Calculated properties

tetragonal (P42/nmc) Hf0.5Zr0.5O2 with Sc on 12.5% of the cation sites and Mo on 6.25% of the cation sites, stress-free, one quasi-random Hf13Zr13Sc4Mo2O64 cell; HSE06 on r2SCAN+rVV10 geometries (remark: not checked against measurements); calculated band gap (counting any defect levels) 3.58 eV
NbOI2-type HfOI2 monolayer, optimized after seeding polar displacements; HSE06 on r2SCAN+rVV10 geometries (remark: not checked against measurements; it has no polar well); calculated band gap 2.15 eV
Sc-doped antipolar orthorhombic Pbca Hf0.5Zr0.5O2 with 12.5% Sc on the cation sites and 3.12% charge-compensating O vacancies on the O sites, epitaxially strained to the (001) plane of the polar phase at 0% biaxial strain, in its own lowest-energy orientation, single Hf14Zr14Sc4O62 SQS; HSE06 on r2SCAN+rVV10 geometries (remark: not checked against measurements); calculated band gap (counting any defect levels) 5.28 eV
polar orthorhombic ZrO2 (space group Pca2₁), epitaxially strained to the (011) plane of the polar phase at +2% biaxial strain, in its own lowest-energy orientation; HSE06 on r2SCAN+rVV10 geometries (remark: not checked against measurements); calculated band gap 5.47 eV
HfO2 (polar orthorhombic Pca2₁) doped with Gd on 6.25% of the cation sublattice and charge-balanced by vacancies on 1.56% of O sites, (001) film, in-plane biaxial strain +3%, a single quasi-random Hf30Gd2O63 configuration; r2SCAN+rVV10 (remark: not checked against measurements; 4f levels left out); calculated band gap (counting any defect levels) 3.84 eV
zinc blende GaN co-doped with 6.25% Zn and 2.08% W on the cation sites, stress-free, Ga44Zn3WN48 SQS supercell, one configuration; HSE06 on r2SCAN+rVV10 geometries (remark: this method missed its lab check); calculated band gap (counting any defect levels) 2.76 eV
Ba,W-codoped polar orthorhombic Hf0.5Zr0.5O2 (Pca2₁) with 3.12% Ba and 3.12% W on the cation sites, at zero stress, one Hf15Zr15BaWO64 SQS realization, spatially uniform switching, roles of polar and spacer layers exchanged; HSE06 on r2SCAN+rVV10 geometries; calculated band gap (at the transition state) 4.22 eV
Si-doped tetragonal Hf0.25Zr0.75O2 (P42/nmc) with 3.12% of the cation sites substituted, stress-free, Zr24Hf7SiO64 SQS supercell, one configuration; HSE (remark: not checked against measurements); calculated band gap (counting any defect levels) 5.84 eV
monoclinic (P21/c) Hf0.5Zr0.5O2 with N on 3.12% of the anion sites and compensating vacancies on 1.56% of the O sites, clamped to the polar phase's (111) plane at +2% biaxial strain, in its own lowest orientation, one quasi-random Hf16Zr16O61N2 cell; GGA-PBEsol (remark: not checked against measurements); calculated band gap (counting any defect levels) 3.33 eV
Sr,Nb-codoped polar orthorhombic ZrO2 (Pca2₁) with 6.25% Sr and 12.5% Nb on the cation sites, at zero stress, one Zr26Nb4Sr2O64 SQS realization, spatially uniform switching, roles of polar and spacer layers exchanged; HSE06 on r2SCAN+rVV10 geometries; calculated band gap (at the transition state) 4.52 eV
antipolar orthorhombic (Pbca) HfO2 with Al on 6.25% of the cation sites and P on 6.25% of the cation sites, stress-free, one quasi-random Hf28Al2P2O64 cell; HSE06 on r2SCAN+rVV10 geometries (remark: not checked against measurements); calculated band gap (counting any defect levels) 5.48 eV
P21/c Hf0.75Zr0.25O2 with 6.25% of the cations replaced by Ba, charge-balanced by O vacancies at 3.12% site concentration, stress-free, Hf23Zr7Ba2O62 SQS supercell, one configuration; r²SCAN (remark: not checked against measurements); calculated band gap (counting any defect levels) 4.38 eV
strontium and molybdenum co-doped HfO2, monoclinic P21/c polymorph, 3.12% and 3.12% of cation sites respectively, stress-free, Hf30SrMoO64 SQS supercell, one configuration; DFT-LDA (remark: not checked against measurements); calculated band gap (counting any defect levels) 1.64 eV
a parallel bilayer of CdI2-type ZnBr2 on ZrSe2 in AbC AbC stacking, sites lettered from the bottom, anions in capitals, strained to a common lattice; HSE06 on r2SCAN+rVV10 geometries (remark: not checked against measurements); calculated band gap 1.09 eV
antipolar Pbca phase of HfO2 with La and Nb substituted on 6.25% and 6.25% of the cation sites, respectively, epitaxially strained to the (001) plane of the polar phase at 0% biaxial strain, in its own lowest-energy orientation, single Hf28La2Nb2O64 SQS; HSE06 on r2SCAN+rVV10 geometries (remark: not checked against measurements); calculated band gap (counting any defect levels) 4.54 eV
La,Ta-codoped polar orthorhombic HfO2 (Pca2₁) with 6.25% La and 6.25% Ta on the cation sites, epitaxially strained to the (001) plane of the polar phase at +2% biaxial strain, in its own lowest-energy orientation, single Hf28La2Ta2O64 SQS; DFT-LDA (remark: not checked against measurements); calculated band gap (counting any defect levels) 3.64 eV
Sc,Mo-codoped polar orthorhombic ZrO2 (Pca2₁) with 12.5% Sc and 6.25% Mo on the cation sites, 0 GPa, one Zr26Sc4Mo2O64 quasirandom supercell, spatially uniform +P to −P switching, cross-plane oxygen motion through Pbcm; HSE06 on r2SCAN+rVV10 geometries; calculated band gap (at the transition state) 2.51 eV
polar orthorhombic (Pca21) ZrO2 with Eu on 6.25% of the cation sites and compensating vacancies on 1.56% of the O sites, stress-free, one quasi-random Zr30Eu2O63 cell, uniform polarization reversal with the polar and spacer layers swapping roles; HSE06 on r2SCAN+rVV10 geometries (remark: 4f levels left out); calculated band gap (at the transition state) 5.47 eV
AlN in the flat-layer P6_3/mmc-type hexagonal structure (planarity imposed), with Mg on 16.7% and Si on 16.7% of cation sites, in-plane lattice fixed to that of wurtzite (0001) at 0% biaxial strain, one Al32Mg8Si8N48 special quasirandom structure; HSE06 on r2SCAN+rVV10 geometries (remark: this method missed its lab check); calculated band gap (counting any defect levels) 4.31 eV
a (111) superlattice of perovskite SrZrO3 and BaZrO3, 1 and 1 cation planes in turn, stress-free, space group Pmn21; GGA-PBEsol (remark: not checked against measurements); calculated band gap 3.57 eV
Y,Mo-codoped polar orthorhombic ZrO2 (Pca2₁) with 6.25% Y and 3.12% Mo on the cation sites, stress-free, Zr29Y2MoO64 SQS supercell, one configuration; HSE (remark: not checked against measurements); calculated band gap (counting any defect levels) 3.50 eV
antipolar orthorhombic (Pbca) ZrO2 with Se on 3.12% of the anion sites, no external stress, supercell composition Zr32O62Se2; HSE06 on r2SCAN+rVV10 geometries (remark: not checked against measurements); calculated band gap (counting any defect levels) 3.01 eV
layered hexagonal (held flat) AlN with Zn on 16.7% of the cation sites and Hf on 16.7% of the cation sites, clamped to the wurtzite phase's (0001) plane at +3% biaxial strain, one quasi-random Al32Zn8Hf8N48 cell; HSE06 on r2SCAN+rVV10 geometries (remark: this method missed its lab check); calculated band gap (counting any defect levels) 1.94 eV
P21/c HfO2 with 3.12% of the cations replaced by Be, charge-balanced by O vacancies at 1.56% site concentration, epitaxially strained to the (001) plane of the polar phase at +2% biaxial strain, in its own lowest-energy orientation, single Hf31BeO63 SQS; HSE06 on r2SCAN+rVV10 geometries (remark: not checked against measurements); calculated band gap (counting any defect levels) 5.40 eV